[r²SCAN with HSE06 band edges] cubic diamond (C), interstitial Al (remark: a lower state may be missing; not converged with the cell's size; such peaks were too low in GaN): luminescence peak if a centre of charge 0 captures an electron radiatively = 2.42 eV
[binary-encounter-Bethe (BEB) theory on Hartree-Fock orbitals with an ωB97M-V threshold] gaseous GeMe(OMe)2, name: dimethoxo(methyl)germanium (remark: not checked against measurements): ⟨σ_ion v⟩ for Maxwellian electrons at kT_e = 2 eV = 3.8e-16 m³/s, ⟨σ_ion v⟩ for Maxwellian electrons at kT_e = 3 eV = 2.6e-15 m³/s, ⟨σ_ion v⟩ for Maxwellian electrons at kT_e = 5 eV = 1.7e-14 m³/s, ⟨σ_ion v⟩ for Maxwellian electrons at kT_e = 10 eV = 9.1e-14 m³/s
[r²SCAN] indium gallium zinc oxide (InGaZnO4) [P2/m], complex of interstitial H and a missing O atom, ordered-cation cell, O site, neighbours 1 Ga + 3 In, d_avg = 2.15 Å, M = 0 μB (q = +3), M = 1 μB (q = +2), metastable at q = +2 (remark: one charge is never the lowest (negative U); the pair isn't bound at some charges; from an extrapolated curve; such barriers missed their lab check, and real ones can be far lower): height of the crossing point above the initial-state minimum in the configuration coordinate diagram, electron capture at q = +3 = 0.06 eV, Eb (Marcus), electron capture, q = +3 = 0.08 eV, Marcus barrier height for hole trapping at the defect with charge +2 = 0.29 eV
[transition-state theory on optB88-vdW//r²SCAN+rVV10] TiN(111), with a full layer of NH in the places of the next N, reaction N-H* + Ru(EtCp)2 → N-Ru(EtCp)* + EtCpH (Ru(EtCp)2 = bis(ethylcyclopentadienyl)ruthenium), 0.93 nm² cell, gas at 10 Pa (remark: r2SCAN+rVV10 missed its lab check on sticking probabilities; a structure isn't fully relaxed; crowded by its periodic images; the path was followed in a higher electronic state): log10 of the net rate per site in s⁻¹ at 150 °C, ignoring competing reactions = -21.5, log10 of the net rate per site in s⁻¹ at 250 °C, ignoring competing reactions = -17.2, log10 of the net rate per site in s⁻¹ at 350 °C, ignoring competing reactions = -14.4, log10 of the net rate per site in s⁻¹ at 450 °C, ignoring competing reactions = -12.4